Computed values

LDA predicts that ZrPCl [P3m1] has a mean atomic volume of 22.0 Å³ per atom.

PBEsol gives RuCo [R-3m] (+3.6% shear strain between [11-20] and [1-100]) (remark: not the ground state) a density of states within about 0.2 eV of the Fermi energy of 1.377 states/eV per atom, a mean magnitude of the group velocity on the Fermi surface of 4.048 10⁵ m/s, an electron spin polarization in an energy window around E$_{F}$ of -8.07 %, a largest atomic spin magnetic moment of 0.912 μB, a strain energy E$_{s}$ of 8.632 meV/atom and a shearing stress of 6.361 GPa.

LDA predicts that α-PbO$_{2}$ [Pbcn] (+1% equibiaxial strain in (100)) (remark: doubtful: it relaxed to a cell whose proportions differ from the given one's by over 8%) has a strain energy E$_{s}$ of 0.973 meV/atom and an average in-plane normal stress (+ tensile, − compressive) of 1.031 GPa.

rSCAN predicts that RuCoNi intermetallic [P3m1] (+3% equibiaxial strain in (0001)) has a net spin moment of 1.10 μ_B/atom.

PBEsol predicts that SnSi$_{3}$Ge$_{4}$ [R3m] (-3.6% equibiaxial strain in (10-10)) has a mean atomic volume of 22.3 Å³ per atom.

PBEsol predicts that HfZrSi2O8 [C222] (on the lattice of HfZrTi2O8) has a calculated minimum direct energy gap of 3.558 eV.

PBEsol gives delafossite ScCuO2 [R-3m] (at 4.5 GPa) (remark: without LO-TO splitting) a highest optical phonon frequency at Γ of 717 cm^-1.

Experiment gives unstrained AlP (F-43m) a smallest direct gap of 3.62 eV. GW (G0W0@LDA) gives zinc blende AlP (+0.8% equibiaxial strain in (110)) a calculated minimum direct energy gap of 3.639 eV.

LDA+SOC gives YAlGe [Cmcm] a density of states within about 0.2 eV of the Fermi energy of 0.279 states/eV per atom.

PET-MAD-S 1.6 (machine-learned potential) predicts that SrWO4 [I41/a] (at 6 GPa) has a mean atomic volume of 13.7 Å³ per atom.

PBEsol predicts that ZrCd$_{2}$ intermetallic [I4/mmm] (ε$_{biax}$ = +3% in the (001) plane, all other strains zero) (remark: without LO-TO splitting) has a highest optical phonon frequency at Γ of 140 cm^-1.

SevenNet-l3i5 (machine-learned potential) gives cubic CoGe a mean atomic volume of 12.5 Å³ per atom.

PBE gives Ga$_{4}$PAs$_{2}$Sb [Amm2] a mean atomic volume of 24.5 Å³ per atom.

PBE+D3(BJ) gives Sb2SSeTe [R3m] (-0.75% biaxial strain in the (0001) plane) a mean atomic volume of 26.6 Å³ per atom.

PBE+D3(BJ) gives SnSTe [P3m1] (+3% strain along the [0001] axis, no transverse cell relaxation) a density of states within about 0.4 eV of the Fermi energy of 0.390 states/eV per atom, a strain energy E$_{s}$ of 1.976 meV/atom and a uniaxial normal stress (compression negative) of 0.796 GPa.

AM05 gives ScInN$_{2}$ (scandium indium nitride) [R-3m] a relative permittivity ε$_{r}$ (electronic contribution, averaged over directions) of 9.316.